Simulation summary

GGA-PBEsol run on calcium orthovanadate (space group C2/m, #12), Te at the Ca position (site 2 of 2), site fraction 1/12 finished: calculated gap between filled and empty levels = 0.513 eV
HSE run on MgCd4ZnTe6 (space group P3m1, #156), Ag at the Cd position (site 3 of 4), site fraction 1/12 finished: calculated gap between filled and empty levels = 0.000 eV
GGA-PBEsol run on LiCa4B3N6 (space group Im-3m, #229), Sb at the Ca position, with 12.5% antimony finished: calculated gap between filled and empty levels = 0.000 eV
HSE run on Ga2AlBP4 (space group P3m1, #156), Se at the P position (next to 1 Al and 3 Ga), site fraction 1/16 finished: calculated gap between filled and empty levels = 0.000 eV
r²SCAN run on SiC2N4 (space group Pn-3m), Co substituting for C, 1 in 16 (remark: doubtful) finished: calculated gap between filled and empty levels = 0.685 eV
r2SCAN50 run on GaAl4N5 (space group Cm, #8), neutral N vacancy defect (site 2 of 5), supercell size: 50 atoms finished: calculated gap between filled and empty levels = 3.271 eV, net spin moment of the cell = 1 μB, largest spin moment on one atom = 0.081 μB
HSE06+D3(BJ) run on NbOCl2Br (space group C2), S substituting for Br, 1 in 6 finished: calculated gap between filled and empty levels = 1.818 eV, net spin moment of the cell = 1 μB, largest spin moment on one atom = 0.653 μB
TM run on SnPt2S2Se4 (space group P3m1, #156) finished: calculated gap between filled and empty levels = 0.000 eV
r²SCAN run on GdCu4In (space group F-43m), Hf substituting for Gd, 1 in 4 finished: calculated gap between filled and empty levels = 0.000 eV
HSE run on AgCuCdSiS4 (space group I-4, #82), Sb at the S position, site fraction 1/16 finished: calculated gap between filled and empty levels = 0.000 eV
r2SCAN+SOC run on Si5GeSn4 (space group C2, #5), Ga at the Si position (site 5 of 5), site fraction 1/15 finished: calculated gap between filled and empty levels = 0.000 eV
HSE run on 21R-silicon carbide (space group R3m, #160), Mn at the Si position (site 1 of 7), with 14.3% manganese finished: calculated gap between filled and empty levels = 0.000 eV, net spin moment of the cell = 3 μB, largest spin moment on one atom = 3.179 μB
LDA run on La5Ru3Al2 (space group I2_13, #199) finished: calculated gap between filled and empty levels = 0.000 eV
GGA-PBEsol run on Ga3AlAs2Sb2 (space group P1, #1), neutral H in an interstitial position, supercell size: 32 atoms finished: calculated gap between filled and empty levels = 0.000 eV
r²SCAN run on Ca4Al6O13 (space group I-43m), Pb substituting for Al, 1 in 12 finished: calculated gap between filled and empty levels = 0.633 eV
r²SCAN run on Mn2CoAl (space group F-43m), Nb substituting for Co, 1 in 8 (remark: doubtful) finished: calculated gap between filled and empty levels = 0.000 eV